First-principles data

Q: What does PBEsol ΔSCF on r²SCAN+rVV10 geometries give for a C atom (in a molecule with no bond to the surface; bonded to 2 C and S) of intact adsorbed PhSH on Ru(0001) fully covered with fcc-site H (coverage 0.99 × 10¹⁴ cm⁻²) (remark: not checked against measurements; a charge-transfer final state, so the main line may lie higher)?
A: The core-level C 1s binding-energy shift (relative to C bonded to 2 C and S in gaseous PhSH, after adding the adsorbate-free surface's work function) is -1.09 eV.

Task: estimate the r²SCAN on HSE06 geometries result for Ca on Hf's site next to N on O's site in monoclinic HfO2 (space group P21/c) (charge +2, spin 1/2, on the O site with 3 Hf at a mean 2.08 Å, about C1 symmetry, nucleus: Hf with 6 O at 2.01 to 2.24 Å, 3.14 Å from the atom with the most spin) (remark: the isotropic part lacks core polarization).
Answer: ¹⁷⁷Hf isotropic hyperfine parameter a_iso 21.1 MHz and ¹⁷⁷Hf anisotropic hyperfine parameter b (A∥ = a + 2b) 2.48 MHz

Task: estimate the ωB97M-V//ωB97X-D3(BJ) result for the protonolysis reaction TaF5(g) + HBr(g) → TaBrF4(g) + HF(g) (remark: this method missed its lab check on activation energies; the saddle lies below the separated products).
Answer: ΔH‡(298 K) relative to separated reactants on the singlet surface 20.0 kJ/mol

Task: estimate the rev-vdW-DF2 result for the band of the twist of CH2 bonded to two C (one mode per cell) at the reacting site after the step O-H* + O-Si(nPr)Cl2* → (O)2Si(nPr)Cl* + HCl (earlier: Si(nPr)Cl3 binds at O-H and loses Cl as HCl) on SiO2 (amorphous, surface OH: 4.1 nm⁻²) (1.5 nm² per periodic cell) (remark: such values missed their lab check in r2SCAN+rVV10; one small patch, and a learned potential made the glass; the product may have lower forms).
Answer: harmonic normal-mode frequency 1299 cm^-1

Task: estimate the GGA-PBEsol result for the band of the antisymmetric C-H stretch of CH3 bonded to N (the higher in wavenumber of 2 such; 3 modes per cell) at the reacting site after the step C-H* + Hf(NMe2)4 → C-Hf(NMe2)3* + HNMe2 on diamond(111) with one C–H bond at each surface C atom (0.9 nm² per periodic cell) (remark: not checked against measurements; the product may have lower forms).
Answer: infrared band strength per cell for out-of-plane polarisation 7.1 km/mol

Task: estimate the PBEsol ΔSCF on r²SCAN+rVV10 geometries result for a surface Si atom (bonded to 3 Co and Si, and to Hf of the adsorbate; level with the adsorbate-free surface's top heavy atom) beside intact adsorbed HfI4 on adsorbate-free CoSi2(111) cut to expose an intact Si-Co-Si sandwich layer (coverage 0.91 × 10¹⁴ cm⁻²) (remark: its lab check passed, but had no case like this; at best metastable, as a reacted form is lower).
Answer: E_B(Si 2p3/2) (E_F = 0, calibrated to one experimental line) 99.01 eV and XPS chemical shift of Si 2p3/2 from the substrate component -0.57 eV

Q: What does LAK on r²SCAN geometries give for an In atom (bonded to 6 O; 3.98 Å from the defect) at an O vacancy (charge +2; the missing O was bonded to 1 In and 2 Ga; nearest metals In at 2.2 Å, Ga at 2.4 Å, Ga at 2.8 Å, Ga at 2.9 Å and Zn at 3.0 Å) in amorphous In-Ga-Zn oxide (In:Ga:Zn = 1:3:2) (remark: such values missed their lab check, which had only other elements; a learned potential made the glass)?
A: The ¹¹⁵In nuclear quadrupole coupling constant (C_Q) is -179 MHz.

Task: estimate the RPBE result for RuSi (space group No. 221) (one-dimensional strain normal to (110), laterally clamped).
Answer: true stress σ at a tensile strain of 1.2% 4.22 GPa, true stress σ at a tensile strain of 3% 9.85 GPa and true stress σ at a tensile strain of 6% 17.6 GPa

Task: estimate the r²SCAN+rVV10//rev-vdW-DF2 result for HF(ads) → F(ads) + H(ads) on Al3Ti(110) (Al termination) with 15.0 F nm⁻² preadsorbed (slab cell with a surface area of 1.4 nm²) (remark: the same calculation in rev-vdW-DF2 missed its lab check on clean surfaces' barriers; the layer has a lower arrangement that the search missed; the barrier may be too high, as the path starts above the reactants' lowest state; the surface itself rearranges; counts from the reactant's rearranged layer; the top may be too high, as its layer is in a higher form than the reactant's; may include a further rebuilding of the surface; a lower path, on which other bonds change too, may exist; the saddle is mainly another motion than the bond's breaking).
Answer: energy of the activated complex relative to the reactant in the gas phase 1.47 eV and change in apparent activation energy relative to the clean surface, both measured from the gas phase 1.61 eV

Task: estimate the r²SCAN result for an O atom (bonded to 1 In and 2 Ga; 3.10 Å from the defect) at interstitial H (charge -1; as a hydroxyl; nearest metals In at 2.3 Å, Ga at 2.5 Å, Ga at 2.6 Å, Ga at 2.7 Å and Zn at 3.0 Å) in amorphous In-Ga-Zn oxide (In:Ga:Zn = 2:3:1) (remark: such values missed their lab check; a learned potential made the glass; metals trap two of the electrons, and in HSE06 such forms are almost never as stable as charge +1; includes a lasting rearrangement of the glass).
Answer: C_Q(¹⁷O) 5.75 MHz and η (EFG) 0.28

Task: estimate the r²SCAN on HSE06 geometries result for the V_{O}-Al_{Si} complex in hafnon (HfSiO4) (charge 0, spin 1/2, about Cs symmetry, nucleus: O with 1 Si at 1.65 Å and 2 Hf at 2.15 to 2.24 Å, 3.85 Å from the atom with the most spin).
Answer: net spin within the atom's Voronoi cell 0.051 electrons

Task: estimate the r²SCAN+rVV10 result for one chlorine atom on suspended defect-free graphene (at the saddle point for passage through the sheet) (remark: bonds of the sheet break open; within the noise).
Answer: 3rd highest normal-mode wavenumber of the guest with the substrate frozen, imaginary modes negative -78 cm^-1

Task: estimate the r²SCAN on HSE06 geometries result for Mn on Al's site in wurtzite AlN (space group P63mc) (charge +2, spin 1, about C3v symmetry, nucleus: Al with 4 N at 1.86 to 1.98 Å, 3.15 Å from the atom with the most spin, mean of 6 alike).
Answer: e²qQ/h of ²⁷Al 8.27 MHz and net spin within the atom's Voronoi cell 0.007 electrons

Task: estimate the harmonic transition-state theory on r²SCAN+rVV10//rev-vdW-DF2 result for the SiCl4* → SiCl3* + Cl* elementary reaction on Si-terminated IrSi ((011) facet, axes b < a < c) with an P precoverage of 10.2 per nm² (slab cell with a surface area of 1.57 nm²) (remark: the same calculation in rev-vdW-DF2 missed its lab check on clean surfaces' barriers; DFT didn't follow the whole path).
Answer: log10 k_f(200 °C) in s⁻¹ 4.5, log10 k_f(300 °C) in s⁻¹ 5.8, log10 k_f(400 °C) in s⁻¹ 6.8 and log10 of the reaction probability per gas-surface collision at 300 °C -6.9

Task: estimate the rev-vdW-DF2 result for the band of the O-H stretch of hydrogen-bonded OH bonded to two Al and Zn (the lower in wavenumber of 2 such; one mode per cell) at the reacting site after the step O-SiMe3* + ZnEt2 → O-ZnEt* + SiMe3Et (earlier: SiMe3(NMe2) binds at O-H and loses NMe2 as HNMe2) on α-Al2O3(0001) (hydroxylated, bridging OH: 15.3 nm⁻²) (1.4 nm² per periodic cell) (remark: not checked against measurements; the product may have lower forms).
Answer: infrared band strength per cell for out-of-plane polarisation 1.4 km/mol

Task: estimate the DD-PBE0 on r²SCAN geometries result for an extra Ba atom in amorphous La2O3 (Fermi level at mid-gap) (remark: not checked against measurements; a learned potential made the glass).
Answer: thermodynamically stable charge state 2 e

Task: estimate the r²SCAN result for Ca on La's site next to Mg on Al's site in rhombohedral LaAlO3 (space group R-3c) (in its lowest form at each charge) (remark: rough, as the host's stress is far from linear; not checked against measurements).
Answer: algebraically smallest eigenvalue of P_ij, the elastic dipole tensor, in the 0 charge state (positive if the crystal expands) -4.9 eV, middle principal value of the elastic dipole tensor P_ij at q = 0 (positive = expands the crystal) 16.1 eV and maximum eigenvalue of the elastic dipole tensor P_ij for q = 0 (positive = expansive) 17.1 eV

Task: estimate the PBEsol on r²SCAN geometries result for a recoiling Se atom in WSe2 (polytype 2H, knock-on atom with 3 bonds to W, 150-atom box at 0 K, r2SCAN+rVV10 cell parameters, knock-on direction roughly 3° from [10-10] and 65° away from heading toward a bonded neighbor, W atom 3.9 Å ahead lying 1.5 Å off the launch axis, initial kinetic energy 51.4 eV, one simulation) (remark: not checked against measurements).
Answer: excess potential energy ΔE_pot over the pristine lattice at the trajectory's highest-energy snapshot 37.34 eV

Q: What does HSE06 at r²SCAN's lattice give for Na on Ga's site in wurtzite GaN (space group P63mc) (charge -2, C3v symmetry, local vibrational mode: the 3rd highest of 7, mostly of atoms other than the defect's Na, 2-fold degenerate) (remark: may lie within the host's longitudinal optical band)?
A: The mode frequency (harmonic) is 770 cm^-1.

Task: estimate the HSE result for the Ge_{Zr}-Ge_{Zr} complex in monoclinic ZrO2 (charge +1, spin 1/2, about Ci symmetry, nucleus: Zr with 7 O at 2.04 to 2.29 Å, 4.81 Å from the atom with the most spin, mean of 2 alike) (remark: the isotropic part is numerically unsure by about 3 MHz; the isotropic part lacks core polarization).
Answer: A(⁹¹Zr) principal value (smallest in magnitude) 0.60 MHz, intermediate-magnitude principal value of the ⁹¹Zr hyperfine tensor 0.64 MHz and ⁹¹Zr principal hyperfine coupling constant of largest magnitude 0.67 MHz

Q: What does harmonic transition-state theory on optB88-vdW//rev-vdW-DF2 give for the reaction N2H4* → 2 NH2* on Ir(111) precovered with 1.2 (EtCp) per nm² (1.61 nm² cell) (remark: the same calculation in rev-vdW-DF2 missed its lab check on clean surfaces' barriers)?
A: The log10 k_f(200 °C) in s⁻¹ is 9.0, the log10 k_f(300 °C) in s⁻¹ is 9.5, the log10 k_f(400 °C) in s⁻¹ is 9.9 and the log10 of the reverse rate constant in s⁻¹ at 300 °C, per site at unit coverages is 1.2.

Task: estimate the LDA result for sphalerite-type Al0.75Sc0.25N with 2.08% Be occupancy of the cation sites and 2.08% O occupancy of the anion sites (no applied stress, one SQS realization with cell contents Al35Sc12BeN47O) (remark: not checked against measurements).
Answer: a-axis lattice parameter 4.451 Å

Task: estimate the HSE06 ΔSCF on r²SCAN+rVV10 geometries result for a surface O atom (bonded to H and Ge, and to Al of the adsorbate; level with the adsorbate-free surface's top heavy atom) beside the adsorbed product of the step O-H* + AlCl3 → O-AlCl2* + HCl on Ge(100)-(2×1) with one OH and one H coadsorbed on each dimer in a non-alternating arrangement along the row (coverage 0.78 × 10¹⁴ cm⁻²) (remark: its lab check passed, but had no case like this; the product may have lower forms).
Answer: binding energy E_b of the oxygen 1s level with respect to the vacuum level of the surface without adsorbates (calibrated to one measured line) 537.62 eV

Task: estimate the ωB97M-V/SMD//B3LYP-D4 with 12 explicit outer waters result for WO3(C6H4NO2)(OH)²⁻ (aq) (octahedral, singlet, ligand bound by 1 carboxyl O and 1 ring N; ligand, in any protonation state: picolinate).
Answer: total IAO charge on the outer water molecules -0.59 e

Task: estimate the optB88-vdW//rev-vdW-DF2 result for H loss from Mo(N(CH3)2)4* to give Mo(CH3NCH2)(N(CH3)2)3* and H* on Mo(321) in the presence of 5.4 Al adatoms per nm² (slab cell with a surface area of 1.67 nm²) (remark: the same calculation in rev-vdW-DF2 missed its lab check on clean surfaces' barriers; the clean surface was searched harder than the layer).
Answer: change in apparent activation energy relative to the clean surface, both measured from the gas phase 1.26 eV

Task: estimate the r²SCAN result for cleavage on the (111) plane of AlAs (space group No. 216) (cleavage between adjacent Al and As planes spaced 2.46 Å apart).
Answer: bonds cut per unit area of the cleavage plane 7.2 per nm² and longitudinal elastic constant normal to the plane 154 GPa

Task: estimate the r²SCAN result for an O atom (bonded to 1 Ga and 2 Zn; 3.55 Å from the defect) at an O vacancy (charge +2; the missing O was bonded to 1 Ga and 3 Zn; nearest metals Ga at 2.0 Å, Zn at 2.1 Å, Zn at 2.7 Å, Zn at 2.8 Å and Ga at 3.4 Å) in a-In–Ga–Zn–O with cation ratio In:Ga:Zn = 1:3:6 (remark: not checked against measurements; a learned potential made the glass; without the cell's charged background, about 0.2 eV higher per unit of positive charge; with the core hole its sign may differ).
Answer: ΔE_B(O 1s, initial state) with respect to the pristine-film O average 0.28 eV and initial-state O 1s core-level binding energy shift relative to the same atom in the defect-free structure 0.08 eV

Q: What does harmonic transition-state theory on rev-vdW-DF2 give for the reaction cyclo[C(CH2)CHCHCHCH]* → cyclo[C(CH)CHCHCHCH]* + H* on Rh(100) (remark: this method missed its lab check on barriers)?
A: The log10 k_f(200 °C) in s⁻¹ is 5.6, the log10 k_f(300 °C) in s⁻¹ is 6.9, the log10 k_f(400 °C) in s⁻¹ is 7.8, the log10 of the reverse rate constant in s⁻¹ at 300 °C, per site at unit coverages is 7.9 and the log10 of the reaction probability per gas-surface collision at 300 °C is 0.0.

Task: estimate the DD-PBE0 on HSE06 geometries result for Fe on Ga's site next to Zn on Ga's site in β-Ga2O3 (space group C2/m) (charge -1, spin 5/2, on the Ga site with 4 O at a mean 1.84 Å and the Ga site with 6 O at a mean 2.00 Å, about C1 symmetry, nucleus: Fe with 6 O at 1.88 to 2.17 Å, part of the defect and with the most spin) (remark: transition-metal guests' couplings missed their lab check; the orbital term is left out, and may be large).
Answer: isotropic hyperfine constant a of iron-57 -20.4 MHz and ⁵⁷Fe dipolar hyperfine parameter A_dip (A∥ = A_iso + 2A_dip) 0.08 MHz

Task: estimate the r²SCAN+rVV10 on rescaled rev-vdW-DF2 geometries result for out-diffusion of N at the ferromagnetically ordered Co(0001) surface (initial state: most stable site 2.15–4.3 Å deep, final state: most stable subsurface site down to 2.15 Å, moving atom: the most weakly adsorbed of 2 N per cell (4.2 nm⁻²), others remain adsorbed) (remark: not checked against measurements).
Answer: overall electronic energy barrier (w/o ZPVE) 1.57 eV

Q: What does HISS give for Fe_{B} in cubic BAs (space group No. 216) (total spin moment of 5 μB in the 0 charge state and 4 μB in the -1 charge state) (remark: the spin is unsure; such values missed their lab check)?
A: The PL band width W(0 K) for electron capture by the 0 state is 0.09 eV and the 0 K emission peak width (FWHM) for capture of a VBM hole by the -1 charge state is 0.09 eV.

Task: estimate the HSE result for indium interstitial near the heterointerface of an amorphous Al2O3 film on amorphous InGa3Zn2O8 (1.7 Å into amorphous InGa3Zn2O8 from interface 1, bonded to 5 O at charge +3 and to 3 O + 1 Zn at charge +1) (remark: one site in one model; shallow levels aren't counted; includes a wider rearrangement of the stack).
Answer: lowest-formation-energy charge state with the Fermi level at the valence band edge of amorphous InGa3Zn2O8 3 e and stable charge state at the CBM of amorphous InGa3Zn2O8 1 e